Simulation summary

We ran r2SCAN on SnSiO4 [Cmmm] and found that its hole effective mass in the heaviest direction is 1.68 m₀, its energy separation between the highest and second-highest valence bands at the VBM k-point is 0.89 eV, its smallest splitting between the lowest and next conduction bands near the conduction band minimum is 3.69 eV and its minimum energy spacing between the highest and second-highest valence bands near the band edge is 0.68 eV.
We ran r2SCAN on Lu2S [R-3m, no. 166] (remark: the magnetic order is undecided) and found that its highest magnetic moment on any atom is 0.02 μB, its spontaneous magnetization is 0.03 T, its magnitude of the spin polarisation of the Fermi-level density of states is 42 % and its ferromagnetic stabilization energy relative to the lowest competing magnetic order is 1.1 meV per magnetic atom.
When ThCo3B [R-3m, no. 166] is calculated with r2SCAN, the highest magnetic moment on any atom is 0.83 μB, the spontaneous magnetization is 0.00 T, the magnitude of the spin polarisation of the Fermi-level density of states is 0.0 % and the ferromagnetic stabilization energy relative to the lowest competing magnetic order is -19 meV per magnetic atom.
We ran HSE06 on Ba2SrWO6 [C2/m, no. 12] and found that its calculated energy band gap is 4.3 eV.
We ran DD-RSH-CAM with spin-orbit coupling on Tl2Hg3Se4 [C2/c, no. 15] and found that its calculated lowest direct band-to-band transition energy minus band gap in DD-RSH-CAM is 0.18 eV.
When Mg3ZrHg5 [I4mm, no. 107] is calculated with r2SCAN+rVV10, the mean atomic volume is 20 Å3/atom.
We ran r2SCAN on RbAu2Zn3 [P6/mmm, no. 191] and found that its volumetric mass density is 8.77 g/cm³, its E_hull (compound itself excluded from the hull) is 73 meV atom⁻¹, its cohesive energy per atom is 2.19 eV per atom and its Fermi-level density of states is 0.21 per eV per atom.
We ran a learned potential, Reuss's bound at 300 K, on a structure that the potential relaxed and DFT didn't on Zr5Si3B [P63/mcm, no. 193] and found that its KR (300 K, MLIP) is 143.6 GPa.